compound & space group & case & experimental value & functional & remark & result \\
\hline
Ti$_{6}$CO$_{2}$(001) & No. 58 & slab thickness = 13.3 Å & - & GGA-PBEsol & - & density of electronic states g(E) within roughly 0.2 eV on either side of the Fermi level 0.776 states/eV per atom \\
CsPSSe$_{2}$(110) & No. 71 & slab thickness = 22.7 Å & - & SevenNet-0 (machine-learned potential) & - & surface energy σ 0.03 J m-2 \\
Ba$_{2}$Sb$_{2}$As$_{3}$P & No. 1 & - & - & MACE-MPA-0 (machine-learned potential) & - & mean atomic volume 30.3 Å³/atom \\
wurtzite-stannite Cu$_{2}$MnSiSe$_{4}$ & - & Ga$_{Si}$, sublattice concentration 1/4 & - & DFT-LDA & doubtful: it includes the strain energy of another functional's geometry & substitutional energy -0.39 eV \\
strontium stannate & No. 167 & Si$_{Sn}$, sublattice concentration 1/8 & - & WC & doubtful: it includes the strain energy of another functional's geometry & substitutional energy -2.82 eV \\
MAX-phase niobium gallium carbide & - & - & - & r²SCAN & - & density of electronic states g(E) within roughly 0.4 eV on either side of the Fermi level 0.387 states/eV per atom \\
Au$_{6}$AgIn$_{2}$(100) & No. 136 & slab thickness = 4.4 Å & - & r²SCAN & - & work function φ 4.42 eV \\
BaV2F6 & P-31m & - & - & PBEsol+DMFT & not the ground state & largest local d moment surviving at long times in the paramagnet 2.972 μB; highest instantaneous on-site magnetic moment of the d electrons 3.006 μB \\
Nb$_{2}$V$_{3}$Fe(10$\bar{1}$0) & No. 194 & slab thickness = 4.3 Å & - & r²SCAN & - & density of electronic states g(E) within roughly 0.2 eV on either side of the Fermi level 1.069 states/eV per atom \\
GaAl4P4As & Cm & (010) surface, 5.8 Å film & - & PBEsol+D3 & doubtful: it includes the strain energy of another functional's geometry & surface energy σ 1.14 J m-2 \\
CrFeCo$_{2}$ & No. 12 & - & - & PET-OMat-S (machine-learned potential) & - & mean atomic volume 10.9 Å³/atom \\
AgBiOSe & P4/nmm & (101) surface, 11.0 Å film & - & HSE & - & surface energy σ 0.55 J m-2 \\
Mn$_{4}$GaAl$_{5}$ & No. 12 & - & - & r²SCAN+rVV10 & doubtful: it includes the strain energy of another functional's geometry & formation energy per atom -0.24 eV atom⁻¹ \\
HfZr$_{3}$Se$_{6}$Te$_{2}$ & No. 8 & Br$_{Se}$ (site 4 of 6), sublattice concentration 1/24 & - & rVV10 & - & substitutional energy -0.33 eV \\
PtZn$_{2}$Al & No. 194 & - & - & AM05 & - & density of electronic states g(E) within roughly 0.4 eV on either side of the Fermi level 0.224 states/eV per atom \\
rhombohedral BTO & - & Sr$_{Ti}$, sublattice concentration 1/7 & undoped BaTiO3 (perovskite, P4mm): band gap = 3.3 eV (approximate) & HSE & - & computed maximum bandgap in the neighbourhood of the Fermi energy 3.765 eV; computed gap between the highest occupied and lowest unoccupied levels 0.000 eV; total magnetic moment per cell 2 μB; highest spin moment of any atom 0.192 μB \\